Simulation summary

SnPtS4 [P2/m], -1% biaxial strain in the (100) plane by PET-OMat-S+D3(BJ) (machine-learned potential) (remark: without LO-TO splitting) → top zone-centre optical mode 339 cm⁻¹
AlAs2Ga2P [Cm] by GFN1-xTB (tight binding) (remark: without LO-TO splitting) → top zone-centre optical mode 385 cm⁻¹